First-principles data

Calculations on the reaction Mo(MeCp)(CO)2(NO) → O* + C8H7MoNO2* (Mo(MeCp)(CO)2(NO) = dicarbonyl(methylcyclopentadienyl)(nitrosyl)molybdenum) on clean copper (111) surface (0.88 nm² surface unit cell) with r2SCAN+rVV10 yield a Bader charge of the reacting Cu atom at the transition state of 0.28 e, a Bader charge of the reacting N atom at the transition state of -0.78 e and a Bader charge of the reacting O atom at the transition state of -0.80 e.